Calculated properties

CaLu2O4 [Pnma] by r2SCAN => vibrational Helmholtz free energy at 50 K 55 meV per atom, vibrational Helmholtz free energy at 100 K 53 meV per atom, vibrational Helmholtz free energy at 200 K 41 meV per atom, vibrational Helmholtz free energy at 298 K 22 meV per atom, vibrational Helmholtz free energy at 600 K -77 meV per atom, vibrational Helmholtz free energy at 1000 K -265 meV per atom
Cd2Zn2TeSe3 [C2] by r2SCAN+rVV10 => vibrational Helmholtz free energy at 50 K 23 meV per atom, vibrational Helmholtz free energy at 100 K 17 meV per atom, vibrational Helmholtz free energy at 200 K -9 meV per atom, vibrational Helmholtz free energy at 298 K -45 meV per atom, vibrational Helmholtz free energy at 600 K -202 meV per atom, vibrational Helmholtz free energy at 1000 K -470 meV per atom